hexagonal SrRh₂Si [No. 194] by DFT (r2SCAN) -> N(EF) 0.44 per eV per atom
rhombohedral Mn₃V(PO₄)₆ [No. 146] by r2SCAN+U -> N(EF) 0.39 per eV per atom
orthorhombic AuTe₂I [No. 51] by r2SCAN+rVV10 -> N(EF) 0.082 per eV per atom
orthorhombic VRh₅Ir₆ [No. 71] by DFT (r2SCAN) -> N(EF) 0.96 per eV per atom
NiPtZn3 [C2/c] by DFT (r2SCAN) -> N(EF) 0.28 per eV per atom
tetragonal Ca₂La₄Bi₃N₂ [No. 139] by r2SCAN+rVV10 -> N(EF) 0.29 per eV per atom
orthorhombic Nb₂WAu [No. 65] by DFT (r2SCAN) -> N(EF) 0.59 per eV per atom
cubic MnCoNiSb [No. 216] by DFT (r2SCAN) -> N(EF) 0.58 per eV per atom
orthorhombic Ca₂Cu₃Ga₅ [No. 72] by DFT (r2SCAN) -> N(EF) 0.34 per eV per atom
tetragonal La₂Ir₄InAs₃ [No. 115] by DFT (r2SCAN) -> N(EF) 0.49 per eV per atom
orthorhombic MnNbTe₅ [No. 63] by r2SCAN+rVV10 -> N(EF) 0.22 per eV per atom
cubic Y₃Fe₄Si₄ [No. 217] by DFT (r2SCAN) -> N(EF) 0.70 per eV per atom